Simulation summary

Task: estimate the SevenNet-0 (machine-learned potential) result for orthorhombic Pt<sub>3</sub>CoO<sub>6</sub> [Cmmm, #65] (remark: not the ground state).
Answer: wavenumber of the lowest-lying optical phonon at the Brillouin zone centre (negative if imaginary) 71.07 1/cm

Q: What does GAM give for tetragonal Ca<sub>2</sub>SrNAs [P4/mmm, #123]?
A: The wavenumber of the lowest-lying optical phonon at the Brillouin zone centre (negative if imaginary) is 56.72 1/cm.

Q: What does PET-OMat-S (machine-learned potential) give for trigonal Ga<sub>2</sub>AgNi<sub>2</sub> [P-3m1, #164] (cell parameters taken from Pt<sub>2</sub>AgGa<sub>2</sub>)?
A: The wavenumber of the lowest-lying optical phonon at the Brillouin zone centre (negative if imaginary) is 80.49 1/cm.

Q: What does HSE06 give for tetragonal Ir<sub>2</sub>Ti<sub>2</sub>Eu [I4/mmm, #139]?
A: The wavenumber of the lowest-lying optical phonon at the Brillouin zone centre (negative if imaginary) is 92.50 1/cm.

Q: What does HISS give for TiRuAl6 [P4/mmm]?
A: The wavenumber of the lowest-lying optical phonon at the Brillouin zone centre (negative if imaginary) is 125.8 1/cm.

Q: What does r2SCAN give for hexagonal ScYLa<sub>2</sub>O<sub>6</sub> [P-6m2, #187]?
A: The wavenumber of the lowest-lying optical phonon at the Brillouin zone centre (negative if imaginary) is 85.92 1/cm, the one-third of the trace of the high-frequency dielectric tensor is 3.536, the static refractive index n(0) averaged over directions is 1.880 and the linear birefringence (e-ray index minus o-ray index) is 0.238.

Task: estimate the PET-OMat-S (machine-learned potential) result for cubic trimanganese silicide [Fm-3m, #225] (-3.6% [001] uniaxial strain, lateral dimensions fixed).
Answer: wavenumber of the lowest-lying optical phonon at the Brillouin zone centre (negative if imaginary) 237.8 1/cm

Q: What does HSE06 give for tetragonal PtTa<sub>7</sub> [I4/mmm, #139] (under uniaxial strain of -1.5% in the [100] direction)?
A: The wavenumber of the lowest-lying optical phonon at the Brillouin zone centre (negative if imaginary) is 97.19 1/cm.

Task: estimate the PBEsol result for tetragonal Al<sub>5</sub>Rh<sub>3</sub> [P4mm, #99].
Answer: wavenumber of the lowest-lying optical phonon at the Brillouin zone centre (negative if imaginary) 63.12 1/cm, e-ph resistivity at 300 K (I ∥ ab) 10.38 μΩ-cm, phonon-limited resistivity along the c axis at 300 K 26.50 μΩ-cm, electron-phonon coupling constant λ 0.348 and mean free path of electrons at 300 K 9.129 nm

Task: estimate the GFN1-xTB (tight binding) result for orthorhombic Sn<sub>3</sub>SiGe<sub>4</sub> [Amm2, #38] (under biaxial strain of +1% in the (100) plane, other dimensions fixed).
Answer: wavenumber of the lowest-lying optical phonon at the Brillouin zone centre (negative if imaginary) 37.04 1/cm

Task: estimate the r2SCAN result for In5P2As2Sb [Cm] (+0.8% uniaxial strain along [100]).
Answer: wavenumber of the lowest-lying optical phonon at the Brillouin zone centre (negative if imaginary) 42.44 1/cm

Q: What does PET-OMAD-S (machine-learned potential) give for VRu2Zn [P4/mmm] (at 4 GPa)?
A: The wavenumber of the lowest-lying optical phonon at the Brillouin zone centre (negative if imaginary) is 146.3 1/cm.